Computed values

When a complex of S on the O site and W on the Hf site in monoclinic hafnia (charge +1, spin 1/2, on the O site with 4 Hf at a mean 2.20 Å, about C1 symmetry, nucleus: Hf with 7 O at 2.03 to 2.25 Å, 3.27 Å from the atom with the most spin, mean of 2 alike) is calculated with PBEsol on HSE06 geometries (remark: hardly checked against measurements for such a metal; the isotropic part lacks core polarization), the isotropic ¹⁷⁷Hf hyperfine coupling a is 9.92 MHz and the axial ¹⁷⁷Hf hyperfine coupling b (A∥ = a + 2b) is 0.84 MHz.